crystal  space group  system  theory  remark  result
NbMo2  P-3m1, trigonal  -  rSCAN  doubtful  mean Fermi velocity ⟨vF⟩ 7.651 10⁵ m/s
HfVN2  P-6m2, hexagonal  -  MS2  doubtful  mean Fermi velocity ⟨vF⟩ 3.345 10⁵ m/s
TiVSi2  Cmmm, orthorhombic  external pressure of 4 GPa  DFT (PBE)  doubtful  mean Fermi velocity ⟨vF⟩ 3.330 10⁵ m/s
ZrHfN2  P-6m2  -  PBE+SOC  doubtful  mean Fermi velocity ⟨vF⟩ 4.757 10⁵ m/s
Pt2CuIn  P4/mmm  +1% uniaxial strain along [100]  PW91  doubtful  mean Fermi velocity ⟨vF⟩ 5.707 10⁵ m/s
PbVCSn  Pmm2, orthorhombic  -  r²SCAN+rVV10  doubtful  mean Fermi velocity ⟨vF⟩ 3.276 10⁵ m/s
NbVN2  P3m1, trigonal  +2% axial strain in the [1-100] direction  vdW-DF-cx  -  mean Fermi velocity ⟨vF⟩ 2.684 10⁵ m/s
Nb2MnFe  P4/mmm, tetragonal  -  DFT-LDA  doubtful  mean Fermi velocity ⟨vF⟩ 2.982 10⁵ m/s
hcp elemental cadmium  P63/mmc, hexagonal  -  PW91  doubtful  mean Fermi velocity ⟨vF⟩ 14.06 10⁵ m/s
CoTi2Al  R3m, rhombohedral  constrained to the CoCu2Al lattice  DFT (PBE)  -  mean Fermi velocity ⟨vF⟩ 2.156 10⁵ m/s; DOS spin polarization near EF -6.52 %; maximum spin magnetic moment on a single atom 0.182 Bohr magnetons; free-carrier plasma energy averaged over all directions 3.353 eV; ωp (basal plane) 3.786 eV; c-axis Drude plasma frequency 2.248 eV
indium(II) sulfide (InS)  P63mc, hexagonal  -  DFT (PBEsol)  -  mean Fermi velocity ⟨vF⟩ 4.315 10⁵ m/s; ΔE (vs. I4/mcm phase) 145.5 meV per atom
CaCuOSe  Pmmm  -  PBE+D4  -  mean Fermi velocity ⟨vF⟩ 5.631 10⁵ m/s
Ru2FePb  Fm-3m, cubic  -  DFT (PBEsol)  -  mean Fermi velocity ⟨vF⟩ 3.767 10⁵ m/s; Hill shear modulus 75.20 GPa; VRH Young's modulus 201.4 GPa; elastic tensor component C11 282.3 GPa; elastic tensor component C12 171.5 GPa; elastic tensor component C44 92.26 GPa
SbSe3  P4/mmm, tetragonal  shear strain of +3.6% between the [001] and [100] directions  PBEsol+D3+SOC  doubtful  mean Fermi velocity ⟨vF⟩ 10.35 10⁵ m/s
NiAg3  P4/mmm  -  WC  -  mean Fermi velocity ⟨vF⟩ 5.440 10⁵ m/s
titanium(III) nitride (TiN)  -  -  DFT (PBE)  doubtful  mean Fermi velocity ⟨vF⟩ 7.023 10⁵ m/s